Simulation summary

Task: estimate the r2SCAN+rVV10 result for Al1 Ga10 Hf3 Zn2 (C2).
Answer: bulk modulus K 103 GPa

Q: What does r2SCAN+U give for Cr1 O6 Sr1 Te1 (C2)?
A: The bulk modulus K is 105 GPa.

Q: What does DFT-r2SCAN give for Ca2Mg2NiAs3 (P63/mmc)?
A: The bulk modulus K is 63 GPa.

Q: What does DFT-r2SCAN give for Ba3ZnO4 (R-3c)?
A: The bulk modulus K is 77 GPa.

Q: What does DFT-r2SCAN give for Nb1 Rh5 Ti6 (Immm)?
A: The bulk modulus K is 196 GPa.

Q: What does DFT-r2SCAN give for AlI3Cl6 (P-1)?
A: The bulk modulus K is 4 GPa.

Task: estimate the r2SCAN+rVV10 result for Ir1 Sr3 Zn3 (Cmcm).
Answer: bulk modulus K 46 GPa

Q: What does DFT-r2SCAN give for O15 Sr5 Ta4 (P-3c1)?
A: The bulk modulus K is 138 GPa.